Bi$_{2}$SnBa$_{2}$ (space group #36) / PET-OMat-S (machine-learned potential) / lowest ω$_{opt}$(Γ) (< 0 if imaginary): 26.22 cm^-1
Ga$_{3}$AlAsBi$_{3}$ (space group #25) / MACE-MPA-0 (machine-learned potential) / lowest ω$_{opt}$(Γ) (< 0 if imaginary): 36.75 cm^-1